DFT results

1. Ta4AlW5 in P4/mmm, No. 123, biaxially strained by +1% in the (001) plane: DFT (PBEsol) wavenumber of the lowest-lying optical phonon at the Brillouin zone centre (negative if imaginary) 47.77 cm⁻¹
2. Li2Hg2PSb in R3m, No. 160: PET-MAD-S 1.6 (machine-learned potential) wavenumber of the lowest-lying optical phonon at the Brillouin zone centre (negative if imaginary) 22.25 cm⁻¹
3. CaTe in P6_3/mmc, No. 194, uniaxial [1-100] strain of +0.5%: DFT (PBEsol) wavenumber of the lowest-lying optical phonon at the Brillouin zone centre (negative if imaginary) 84.43 cm⁻¹, average κL at 300 K 4.979 W m⁻¹ K⁻¹, phonon thermal conductivity perpendicular to the c-axis at 300 K 4.629 W m⁻¹ K⁻¹, lattice thermal conductivity in the c direction at 300 K 5.679 W m⁻¹ K⁻¹, isotropic average of the lattice thermal conductivity tensor at 300 K in the absence of isotopic disorder 5.124 W m⁻¹ K⁻¹
4. 1T-HfS2, biaxially strained by +0.75% in the (0001) plane: r2SCAN+D3(BJ) wavenumber of the lowest-lying optical phonon at the Brillouin zone centre (negative if imaginary) 157.2 cm⁻¹, average κL at 300 K 12.99 W m⁻¹ K⁻¹, phonon thermal conductivity perpendicular to the c-axis at 300 K 18.19 W m⁻¹ K⁻¹, lattice thermal conductivity in the c direction at 300 K 2.604 W m⁻¹ K⁻¹, isotropic average of the lattice thermal conductivity tensor at 300 K in the absence of isotopic disorder 13.09 W m⁻¹ K⁻¹
5. CaF2-type NiSi2, (111) in-plane biaxial strain of +3.6%, no out-of-plane cell relaxation: DFT (PBEsol) wavenumber of the lowest-lying optical phonon at the Brillouin zone centre (negative if imaginary) 255.3 cm⁻¹, basal-plane resistivity due to electron-phonon scattering at 300 K 11.74 μΩ-cm, c-axis resistivity due to electron-phonon scattering at 300 K 12.73 μΩ-cm, dimensionless electron–phonon coupling λel-ph 0.319, conduction-electron mean free path at 300 K 11.09 nm [experimental value: unstrained NiSi2 (Fm-3m): resistivity 50 μΩ cm (approximate value, silicide formed at 750 C), resistivity 50 μΩ cm]
6. KInO2 in R-3m, on the lattice of KLuO2: DFT (r2SCAN) wavenumber of the lowest-lying optical phonon at the Brillouin zone centre (negative if imaginary) 103.7 cm⁻¹, relative permittivity εr (electronic contribution, averaged over directions) 3.653, long-wavelength refractive index n∞ averaged over polarisation directions 1.911, birefringence Δn (ne − no) -0.193
7. W4RhAl5 in P4/m: DFT (PBEsol) wavenumber of the lowest-lying optical phonon at the Brillouin zone centre (negative if imaginary) 59.86 cm⁻¹
8. Ga4SbAsBi2 in I-4, No. 82: MACE-MPA-0 (machine-learned potential) wavenumber of the lowest-lying optical phonon at the Brillouin zone centre (negative if imaginary) 50.39 cm⁻¹
9. BaZn2Ni in R-3m, No. 166: hybrid DFT (HSE06) wavenumber of the lowest-lying optical phonon at the Brillouin zone centre (negative if imaginary) 45.95 cm⁻¹
10. Mg4Zn2In in R-3m, No. 166: DFT (PBEsol) wavenumber of the lowest-lying optical phonon at the Brillouin zone centre (negative if imaginary) 73.45 cm⁻¹
11. Cs2Cd2SSe2 in C2/m, No. 12: DFT (PBEsol) wavenumber of the lowest-lying optical phonon at the Brillouin zone centre (negative if imaginary) 26.34 cm⁻¹, relative permittivity εr (electronic contribution, averaged over directions) 5.363, long-wavelength refractive index n∞ averaged over polarisation directions 2.316
12. CdI2-type VI2, uniaxial [1-100] strain of -1.5%: MACE-MPA-0+D3(BJ) (machine-learned potential) wavenumber of the lowest-lying optical phonon at the Brillouin zone centre (negative if imaginary) 96.25 cm⁻¹
13. SnSSe in P-3m1, No. 164: HSE06+D3(BJ) wavenumber of the lowest-lying optical phonon at the Brillouin zone centre (negative if imaginary) 30.72 cm⁻¹
14. La3O4At in P4/mmm, No. 123: r2SCAN+D3(BJ)-ATM wavenumber of the lowest-lying optical phonon at the Brillouin zone centre (negative if imaginary) 39.01 cm⁻¹, relative permittivity εr (electronic contribution, averaged over directions) 4.637, long-wavelength refractive index n∞ averaged over polarisation directions 2.153, birefringence Δn (ne − no) -0.168
15. Cu2CrS4 in P-42m, +1% biaxial strain in the (001) plane: r2SCAN+rVV10 wavenumber of the lowest-lying optical phonon at the Brillouin zone centre (negative if imaginary) 96.61 cm⁻¹
16. Zn5SeTe4 in Imm2, No. 44: PET-OMat-S (machine-learned potential) wavenumber of the lowest-lying optical phonon at the Brillouin zone centre (negative if imaginary) 39.98 cm⁻¹, average κL at 300 K 8.248 W m⁻¹ K⁻¹, isotropic average of the lattice thermal conductivity tensor at 300 K in the absence of isotopic disorder 8.459 W m⁻¹ K⁻¹
17. Ir4P4Te3S in R3, -1.5% biaxial strain in the (0001) plane: hybrid DFT (HSE06) wavenumber of the lowest-lying optical phonon at the Brillouin zone centre (negative if imaginary) 116.8 cm⁻¹
18. D022 VAl3 in I4/mmm: MACE-MPA-0 (machine-learned potential) wavenumber of the lowest-lying optical phonon at the Brillouin zone centre (negative if imaginary) 197.7 cm⁻¹
19. RbLi2AsBr6 in R-3, No. 148: DFT (r2SCAN) wavenumber of the lowest-lying optical phonon at the Brillouin zone centre (negative if imaginary) 41.97 cm⁻¹, relative permittivity εr (electronic contribution, averaged over directions) 3.307, long-wavelength refractive index n∞ averaged over polarisation directions 1.818, birefringence Δn (ne − no) -0.243
20. HfNiSi2 in P4/nmm, No. 129: PET-OMat-S (machine-learned potential) wavenumber of the lowest-lying optical phonon at the Brillouin zone centre (negative if imaginary) 104.4 cm⁻¹
21. BaCdPt2Al in I-4m2, No. 119: DFT (PBEsol) (remark: doubtful: it relaxed to a cell whose proportions differ from the given one's by over 8%) wavenumber of the lowest-lying optical phonon at the Brillouin zone centre (negative if imaginary) 63.52 cm⁻¹
22. AuCu2Sn in Amm2, No. 38: DFT (PBEsol) wavenumber of the lowest-lying optical phonon at the Brillouin zone centre (negative if imaginary) 39.26 cm⁻¹
23. LaSi2 in I4_1/amd, No. 141, using the YSi2 cell parameters: DFT (PBEsol) wavenumber of the lowest-lying optical phonon at the Brillouin zone centre (negative if imaginary) 126.8 cm⁻¹
24. Sc3Ru2Au in Cmmm, No. 65: DFT (PBEsol) wavenumber of the lowest-lying optical phonon at the Brillouin zone centre (negative if imaginary) 89.27 cm⁻¹, dimensionless electron–phonon coupling λel-ph 0.095, conduction-electron mean free path at 300 K 32.95 nm